We ran DFT-r2SCAN on the F-43m phase of InAs with Sb-for-As substitution at 6.25% of the As positions (doping level 1.1×10²¹ cm⁻³) (neutral impurity centers of point symmetry -43m, periodically repeated, lattice vectors from the r2SCAN+rVV10 pristine crystal) (remark: not checked against measurements) and found that its mean nearest-neighbor distance of Sb is 2.767 Å, its displacement of Sb from the lattice site is 0.00 Å and its mean nearest-neighbor distance of the replaced atom in the undoped host is 2.634 Å.